{"formula": "SrCa3LuYHf8Cu3Te6", "sg": "I4/mmm", "xc": "DFT-PBEsol", "calculated E_gap [eV]": 0.00}